DFT results

Within RPBE at r2SCAN's lattice, Mg on Al's site next to Si on Al's site in wurtzite AlN (P63mc) (charge +1, C1 symmetry) is found to have a mean distance from Si to 4 N neighbours (for the defect's Si) of 1.774 Å.